First-principles data

a single Ag adatom on Si(111), with one Cl on each top Si atom by transition-state theory on r2SCAN+rVV10 (remark: this method missed its lab check on barriers; may depend on the cell and k-mesh; only a scale, as the barrier is under 3 kT) → per-path rate constant for hopping in the lowest-barrier direction at 400 °C 1.7e+11 s⁻¹
beta-silicon nitride, (H_i–V_N) defect complex, on the N site with 3 Si neighbours at a mean 1.74 Å, net spin 1 μB at charge -1 and 0 μB at charge -2, in a metastable form at charge -2 by r2SCAN (remark: one charge is never the lowest (negative U); such values missed their lab check) → structural relaxation energy of the q = -1 state from the atomic positions of the q = -2 state 1.03 eV, electron–phonon coupling strength (Huang–Rhys factor) in charge state -1, from the geometry of charge state -2 18, effective harmonic phonon energy of the q = -1 potential energy curve in the -1/-2 configuration coordinate diagram 50 meV, structural relaxation energy of the q = -2 state from the atomic positions of the q = -1 state 1.08 eV, electron–phonon coupling strength (Huang–Rhys factor) in charge state -2, from the geometry of charge state -1 18, effective harmonic phonon energy of the q = -2 potential energy curve in the -1/-2 configuration coordinate diagram 54 meV
bare (110) surface of NiAl, ordered monolayer of the thiol C6HF5S (R-SH → RS* + ½ H2, R = pentafluorophenyl), 2.89 molecules per nm², 1 per cell by r2SCAN+rVV10 on rev-vdW-DF2 geometries (remark: not checked against measurements) → reaction energy per molecule relative to the uncoated surface and gas-phase molecules (negative = favorable) -1.56 eV, surface work function prior to functionalisation 4.87 eV
cubic yttrium(III) oxide (Ia-3), (Ge_Y–Ge_Y) defect complex, charge -1, spin 1/2, on the Y site with 6 O at a mean 2.28 Å and the Y site with 6 O at a mean 2.28 Å, about C1 symmetry, nucleus: Ge with 3 O at 1.92 to 2.03 Å, part of the defect, 3.73 Å from the atom with the most spin by PBEsol on HSE06 geometries (remark: this charge is never the stable one; the isotropic part lacks core polarization) → a_iso(⁷³Ge) -2.44 MHz, uniaxial part (A∥ − A_iso)/2 of the Ge-73 hyperfine tensor -0.13 MHz
(001)-oriented monoclinic HfO2 after surface hydroxylation (7.6 × 10¹⁴ OH/cm² in bridging sites), surface Hf atom (bonded to 6 O, and to N of the adsorbate; 0.9 Å below the adsorbate-free surface's top heavy atom) beside the adsorbed product of the step O-H* + Ta(NtBu)(NEt2)3 → O-Ta(NtBu)(NEt2)2* + HNEt2, coverage 0.95 per nm² by r2SCAN+rVV10 (remark: the product may have lower forms) → length of the shortest hafnium–oxygen bond 2.01 angstrom, largest bond length d(Hf–O) 2.51 angstrom, length of the Hf-N bond to the adsorbed species 2.55 angstrom
Li-Ti co-doped wurtzite GaN with 2.08% Li and 4.17% Ti on the cation sites, stress-free, one quasi-random Ga45Ti2LiN48 cell, uniform polarization reversal through the layered hexagonal structure by LDA (remark: not checked against measurements) → activation barrier for ferroelectric switching 412.0 meV per formula unit, end-point energy difference of the switching path (final minus initial) at fixed dopant arrangement -0.7 meV per formula unit, ferroelectric polarization Ps along c, half of the total reversal 2P_s 135.6 μC/cm²
Ti adatom on freestanding h-BN monolayer with a B vacancy, biaxially stretched by 6% by RPBE on r2SCAN+rVV10 geometries (remark: the same calculation in r2SCAN+rVV10 missed its lab check) → energy of the most strongly bound site measured from the adatom state on the pristine sheet -10.77 eV, energy change from an adatom on the pristine sheet to the transition state for crossing the sheet -10.45 eV
amorphous Al2O3 film on amorphous In3GaZn2O8, O vacancy (charge 0; 5.2 Å into the amorphous Al2O3 from the interface; nearest its centre are Al at 1.6 Å, Al at 2.0 Å and Al at 2.1 Å) in a stack by PBEsol on HSE06 geometries (remark: atoms' shifts narrowly missed their lab check; one small model of the interface) → defect-induced O 1s core-level binding energy shift (initial-state approximation, single atom at 2.7 Å from the defect centre, higher-valued of 2 groups there) 0.24 eV, defect-induced O 1s XPS binding energy shift in the initial-state approximation for the one atom of the lower-valued of 2 types located 2.8 Å from the center of the defect 0.00 eV, defect-induced O 1s core-level binding energy shift (initial-state approximation, single atom at 2.8 Å from the defect centre, higher-valued of 2 groups there) 0.06 eV, defect-induced O 1s BE shift in the initial-state approximation (one atom, 2.9 Å from the defect center) 0.15 eV, defect-induced O 1s BE shift in the initial-state approximation (one atom, 3.0 Å from the defect center) 0.15 eV, defect-induced O 1s BE shift in the initial-state approximation (one atom, 3.1 Å from the defect center) 0.12 eV
P-3m1 hexagonal La2O3 (0001) film, free-standing, 6 cation layers, indexed on a 3.9 × 3.9 × 6.1 Å cell, 2×2 cell, bare, doped with 1 Y for La per 53 Å² cell, dopants in the outermost cation layer by LDA on r2SCAN+rVV10 geometries (remark: the same calculation in r2SCAN+rVV10 missed its lab check) → ΔE_seg of Y from the middle of the slab (favorable if < 0) 0.312 eV per Y
wurtzite GaN (P63mc), Fe on Ga's site next to S on N's site, in its lowest form at each charge by HSE06 (remark: not checked against measurements) → min eig(Pij), elastic dipole tensor, q = +1, EF − E_VBM = 0 (positive for expansion) 13.3 eV, intermediate principal component of the defect elastic dipole in charge state +1, Fermi energy at the valence-band maximum, positive for a defect that expands the host 18.1 eV, most positive principal value of the elastic dipole tensor for charge state +1, Fermi level pinned at the VBM (positive for an expansive defect) 18.1 eV
a-InGaZnO4 with 6.9 surface OH sites per nm², band of the skeletal bend at C bonded to three C and N (mixed with the skeletal bend at SiH2 bonded to N and O; the 3rd highest in wavenumber of 3 such; one mode per cell) at the reacting site before the step O-SiH2(NHtBu)* + H2O → O-SiH2(OH)* + tBuNH2 (earlier: SiH2(NHtBu)2 binds at O-H and loses NHtBu as tBuNH2), 1.2 nm² cell by rev-vdW-DF2 (remark: such values missed their lab check in r2SCAN+rVV10; one small patch, and a learned potential made the glass) → ω_harm 327 cm^-1
otherwise H-covered Ge(110), reaction F* + H* → HF(g) (recombinative desorption) at two bonded surface atoms (Ge-F and Sn-H), 1.36 nm² cell by HSE06-D3(BJ)//r2SCAN+rVV10 with a ωB97M-V cluster correction (remark: r2SCAN+rVV10 missed its lab check on barriers) → E_act 2.22 eV, ΔE‡_rev (adsorbed products) 1.14 eV
4H-silicon carbide, (H_i–Ga_Si) defect complex, 4H polytype, charge -1, spin 1/2, on the quasi-cubic site of Si, about Cs symmetry by r2SCAN on HSE06 geometries (remark: this charge is never the stable one) → net unpaired spin on all carbon atoms combined 0.36 electrons, net unpaired spin on all gallium atoms combined 0.01 electrons, net unpaired spin on all hydrogen atoms combined 0.47 electrons, net unpaired spin on all silicon atoms combined 0.16 electrons
(-111)-oriented monoclinic ZrO2 after surface hydroxylation (4.5 × 10¹⁴ OH/cm² in bridging sites), F atom (bonded to C, and to Zr of the surface) of intact adsorbed hexafluorobutadiene, coverage 0.75 per nm² by PBEsol ΔSCF on r2SCAN+rVV10 geometries (remark: its lab check passed, but had no case like this) → F 1s core ionization energy (relative to the vacuum level of the surface with no adsorbate, calibrated using one experimental peak) 691.38 eV
CHF3 adsorbed on bare Ti-terminated TiN(111), coverage 1.08 per nm², intact by r2SCAN+rVV10 (remark: the slab's magnetism is unchecked; the slab's magnetism is probably much exaggerated) → E_def(surface) 0.03 eV, ΔE_def of the adsorbate 0.05 eV, interaction energy of the strained adsorbate and surface in the distortion/interaction analysis -0.34 eV, nonlocal dispersion component of E_ads -0.17 eV, ZPE change on adsorption 0.01 eV, maximum harmonic frequency of the adsorbate 3080 cm^-1
dissociation of adsorbed HCN into adsorbed CH and N on the Cl-covered, Si-terminated NbSi2(10-12) surface (3.9 Cl nm⁻²), 1.53 nm² cell by rev-vdW-DF2 (remark: not checked against measurements) → ΔE_rxn (species adsorbed separately) -1.02 eV
clean (100) surface of MgO, one impact of a neutral 50 eV Ar atom, incident along the normal, aimed at a point 0.1 Å from the middle of the widest gap between the top atoms, on a line that passes 1.40 Å from O at the top and 1.45 Å from Mg at the top, slab at 0 K, at the moment of the greatest force on the projectile by r2SCAN molecular dynamics (remark: one trajectory, not a mean) → total force on the impinging particle 30.3 eV/Å, distance r from the incident particle to the nearest Mg atom 1.69 angstrom, depth z of the projectile (z = 0 at the topmost host atom, z > 0 below) -0.67 angstrom
rutile GeO2 (P42/mnm), interstitial S, in the lowest form on its migration path by PBEsol (remark: a rival form or path lies close; not checked against measurements) → relaxation volume in charge state +2 with the Fermi level at the valence band maximum 19.9 Å^3, trace of the relaxation volume tensor for q = +2, EF at the CBM 36.4 Å^3
the aqueous cleavage of the Si-O bond of Si(OH)2-O in the ring Si(OH)2O(SiH2O)4 (a cluster model of SiO2) by HF with HCl, 3 further explicit waters, etchant at 1 mol/L, its parts already together, associative path by PBE0-D3(BJ)/SMD//B3LYP-D4 (remark: this method missed its lab check; the change with temperature is unreliable) → log10 k (Eyring, per bond, k in s⁻¹, 80 °C, 1 M preassociated etchant) 1.9
Si0.5Ge0.5(100)-(2×1):H (one H per dimer atom), etch step (*Ge)(*Si)(*SiH)GeF + HF(g) → (*Ge)(*SiH)GeF2 + *SiH (HF breaking the Ge-Si back bond), at the Ge that starts bonded to F at 1.77, Si at 2.40, Si at 2.46 and Ge at 2.44 Å, whose 2.40 Å bond breaks, 1.22 nm² cell by transition-state theory on RPBE//r2SCAN+rVV10 (remark: r2SCAN+rVV10 missed its lab check on barriers; one random arrangement of the alloy) → log10 of the reaction rate per free site in s⁻¹ from the gas phase at 1 Torr and 25 °C -22.9, log10 of the reaction rate per free site in s⁻¹ from the gas phase at 1 Torr and 250 °C -11.8, log10 of the reaction rate per free site in s⁻¹ from the gas phase at 1 Torr and 600 °C -5.8, log10 of the rate constant in s⁻¹ for reaction from the adsorbed state at 25 °C -15.7
GaAs(100)-(2 × 2) As-dimer surface, each dimer holding one H, etch step *Ga + *AsH + HF(g) + NH3(g) → *Ga-F + *AsH-H + NH3(g) (HF splitting its H-F bond over Ga and AsH, with NH3 as the proton's relay), 1.28 nm² cell by rev-vdW-DF2//r2SCAN+rVV10 (remark: not checked against measurements; a higher saddle may lie on the way; a lower path may exist; the saddle covers only a later part of the step) → E(TS) − E(adsorbed state) 0.94 eV, transition-state energy vs. reactants at infinite separation -0.08 eV
amorphous 2:3:1 indium-gallium-zinc oxide, In atom (with a share of the trapped electrons; neighbours O at 2.05, 2.16, 2.27 and 2.29 Å; nearest metal Ga at 2.57 Å; 3.15 Å from the defect) at interstitial H (charge -1; as a hydroxyl; nearest metals Ga at 2.3 Å, Zn at 2.5 Å, Zn at 2.8 Å, Ga at 2.9 Å and In at 2.9 Å) by LAK ΔSCF on r2SCAN geometries (remark: not checked against measurements; a learned potential made the glass; it may ionize in a larger cell; metals trap two of the electrons, and in HSE06 such forms are almost never as stable as charge +1; without the cell's charged background, about 0.2 eV higher per unit of positive charge) → In 3d BE shift vs. mean In BE of the defect-free film -0.97 eV
glassy Ga2O3, O atom (bonded to 3 Ga; 2.48 Å from the defect) at an O vacancy (charge +2; the missing O was bonded to 4 Ga; nearest metals Ga at 2.1 Å, Ga at 2.1 Å, Ga at 2.3 Å, Ga at 2.4 Å and Ga at 3.1 Å) by LAK on r2SCAN geometries (remark: such values missed their lab check; a learned potential made the glass) → ¹⁷O quadrupolar coupling constant C_Q 6.57 MHz
InSb (indium(III) antimonide), Sr_In, with the pure elements as reservoirs by rev-vdW-DF2 with HSE06 band edges (remark: an unsure finite-size correction; not checked against measurements) → formation energy (EF = Eg/2) -0.20 eV, ground-state defect charge for EF − EV = Eg/2 -1 e
Al2O3/Ge(001) stack, Ge atom (bonded to 1 N at 1.92 Å and 3 Ge at 2.46 to 2.60 Å; bonded to the added N; 1.9 Å into the Ge from the interface) at a Ge dangling bond (backed by three Ge) with N in place of the Ge (charge 0; 1.2 Å into the Ge from the interface) in a stack by r2SCAN ΔSCF on HSE06 geometries (remark: atoms' shifts narrowly missed their lab check; one small model of the interface) → binding-energy shift of the Ge 2p photoemission line from its mean position in the defect-free Ge interior 0.37 eV
MoCl/Mo3Si(110) (Si-terminated, Si precoverage 5.9 nm⁻²), 1.35 nm² cell by r2SCAN+rVV10//rev-vdW-DF2 (remark: the same calculation in rev-vdW-DF2 missed its lab check on clean surfaces) → formation energy relative to Mo(s), HCl(g) and H2(g) -0.58 eV, ΔΔE_ads vs. clean surface (positive = weaker binding) 0.23 eV
free-standing TiO2 in the rutile structure (P42/mnm, (110) slab, thickness = 6 cation layers), 2×1 cell, bare, doped with 2 Nd for Ti and 1 O vacancy per 38 Å² cell, dopants in the outermost cation layer by one-shot HSE06 on r2SCAN+rVV10 orbitals and geometries (remark: the same calculation in r2SCAN+rVV10 missed its lab check) → neodymium segregation energy relative to the mid-slab position, negative values favorable -0.167 eV per Nd
bare bixbyite Sc2O3(111), reaction Sc(Me2amd)2* + H(Me2amd)(g) → Sc(Me2amd)3* + H* (on O) (Me2amd = N,N'-dimethylacetamidinate) at a top Sc atom (originally bonded to 5 O), 1.67 nm² cell by rev-vdW-DF2//r2SCAN+rVV10 (remark: not checked against measurements; a state may be metastable) → reaction energy of the ligand uptake step -0.06 eV
unsupported 6-cation-layer (111) slab cleaved from ferroelectric o-Hf0.5Zr0.5O2 (Pca21), polar axis c, Hf and Zr in alternate planes, 1×2 cell, with 2 × (OH⁻ added on the positive face and H⁺ added on the negative face), doped with 2 Y for Hf and 1 O vacancy per 91 Å² cell, dopants in the outermost cation layer at the polarization's negative face by r2SCAN+rVV10 (remark: not checked against measurements; includes a lasting rearrangement of the host) → solution energy relative to bixbyite Y2O3 and monoclinic HfO2 -0.756 eV per Y
rhombohedral lanthanum aluminum oxide (R-3c), Co hopping between interstitial positions, path: the lowest for long-range travel, charge 0 by r2SCAN (remark: rough, as the host's stress is far from linear; a rival form or path lies close; the supercell may bias an open shell's anisotropy; depends on the cell's size; not checked against measurements) → lowest principal value of the migration dipole tensor, P_saddle − ⟨P_ground⟩ with the ground state averaged over its orientations (positive when it dilates the lattice) 0.9 eV, middle eigenvalue of ΔP = P_saddle − ⟨P_ground state⟩, with ⟨ ⟩ the average over orientations (positive for lattice expansion) 7.0 eV, maximum eigenvalue of the elastic dipole difference P_saddle − ⟨Pgs⟩, with ⟨ ⟩ the average over orientations (positive = expansive) 12.7 eV
AlN (aluminum nitride), vanadium atom occupying an Al lattice site, charge 0, spin 1, about C3v symmetry, nucleus: N with 3 Al at 1.87 to 1.89 Å and 1 V at 1.97 Å, 1.97 Å from the atom with the most spin, mean of 3 alike by HSE06 → site-projected net spin of p character (PAW sphere) -0.004 electrons
alpha-quartz silicon dioxide, (Na_i–Hf_Si) defect complex, net spin 1 μB at charge 0 and 0 μB at charge -1 by DD-r2SCAN (remark: one charge is never the lowest (negative U); such values missed their lab check) → vertical photoionization energy for electron emission from charge state -1 6.13 eV, photon energy of vertical emission on hole capture at charge -1, if radiative 4.45 eV